Computed values

We ran PBEsol on CoNi5 (space group No. 10) ((100)-plane biaxial strain: +1.5%) and found that its mean density of states in a window of roughly ±0.2 eV centred on EF is 1.405 states/eV per atom, its DOS spin polarization near EF is -76.58 %, its largest single-site spin moment (m_max) is 1.708 μ_B, its ΔE vs. the undeformed cell is 5.904 meV atom⁻¹ and its average in-plane stress (tensile positive) is 6.058 GPa. We ran HISS on K3Rb3H4Br2 (space group No. 5) (remark: without LO-TO splitting) and found that its top zone-centre optical mode is 642 1/cm. When CH3N3O2S (space group P-1) (+2% uniaxial strain along [001]) is calculated with HSE06+D3, the calculated energy band gap is 5.80 eV. We ran r2SCAN+D3(BJ) on CIF3 (space group No. 36) (+1.5% (010) biaxial strain, out-of-plane dimension fixed) and found that its ΔE vs. the undeformed cell is -0.551 meV atom⁻¹ and its average in-plane stress (tensile positive) is 0.235 GPa. When LiCdI3 (space group No. 12) (uniaxially strained by +0.8% along [100]) is calculated with HSE06+D3, the calculated minimum vertical band gap is 3.639 eV. When La2FeO4 (space group No. 139) is calculated with r²SCAN, the calculated energy band gap is 0.00 eV. When V7Sn (space group No. 139) is calculated with MACE-MPA-0 (machine-learned potential), the VRH shear modulus G is 49.53 GPa, the polycrystalline Young's modulus (Hill) is 134.9 GPa, the second-order elastic constant C11 is 229.0 GPa, the second-order elastic constant C12 is 129.9 GPa, the second-order elastic constant C13 is 131.3 GPa and the second-order elastic constant C33 is 223.0 GPa. When γ-tungsten oxide (W18O49) ((001)-plane biaxial strain: -0.75%) is calculated with HSE06, the calculated energy band gap is 0.00 eV.